Simulation summary

BeCd3Te4 (P-43m) was studied in a photovoltaic cell's simulation (drift-diffusion, with HSE06's gap and AMSET on r²SCAN's bands), where its PCE under a 638 nm laser equals 54.7 %, its FF (laser, λ = 638 nm) equals 81 %, its Isc per watt of incident laser power at 638 nm equals 484 mA/W and its open-circuit voltage under 638 nm laser illumination equals 1.39 V.